Computed values

rhombohedral HgZnS2 (R3m, #160), 6 GPa
functional: HSE06@PBE
calculated smallest direct gap: 1.482 eV

WSTe (P-6m2), on the lattice of ReSTe
functional: PBE+D3(BJ)
remark: doubtful: the gap is so narrow that the bands may be crossed or inverted
calculated smallest direct gap: 0.296 eV

Zn2PBr, two-dimensional crystal, -1.5% uniaxial strain along the shortest lattice vector
functional: revPBE+SOC
calculated smallest direct gap: 0.296 eV

aluminium arsenide, uniaxial strain ∥ [001]: +1.2%
functional: SCAN
calculated smallest direct gap: 2.462 eV
observed: unstrained AlAs (zincblende, F-43m): smallest direct gap = 3.14 eV (300 K, transmission)

monoclinic K4Na4SiGe3As8 (C2, #5), (001) plane strained biaxially by -1.2%
functional: PBE0@PBE
calculated smallest direct gap: 2.134 eV

PbSb2O6-type calcium metaantimonate (P-31m, #162), uniaxial strain ∥ [1-100]: +2.25%
functional: HSE06@PBE
calculated smallest direct gap: 4.723 eV

rhombohedral CdHgS2 (R3m, #160), (0001) plane strained biaxially by -2.4%
functional: DFT-PBE
remark: doubtful: the gap is so narrow that the bands may be crossed or inverted
calculated smallest direct gap: 0.134 eV

orthorhombic SrPbAsBr (Pmm2, #25)
functional: HSE06@PBE
calculated smallest direct gap: 1.622 eV

tetragonal Hf2Zr3O10 (I4/mmm, #139)
functional: mBJ
calculated smallest direct gap: 4.789 eV

tetragonal Rb5Cl4I (P4/mmm, #123), in the Cs5Cl4I lattice
functional: HSE03
calculated smallest direct gap: 4.232 eV

hexagonal LuZn3PAs2 (P-6m2, #187)
functional: PBE0@PBE
calculated smallest direct gap: 2.267 eV

Al8Te2Se3S3 (P3m1)
functional: HSEsol
calculated smallest direct gap: 1.996 eV

orthorhombic FeSeS (Pmn21, #31), (100) plane strained biaxially by -1.2%
functional: GW (G0W0@PBEsol)
calculated smallest direct gap: 1.022 eV

cubic CaCo2Se4 (Fd-3m, #227)
functional: DFT-r2SCAN
calculated smallest direct gap: 1.066 eV

trigonal AlGa2Sb3 (P3m1, #156)
functional: DFT (LDA)
calculated smallest direct gap: 0.362 eV

monoclinic hafnium zirconate (Pc, #7), 1.5 GPa
functional: HSEsol
calculated smallest direct gap: 5.365 eV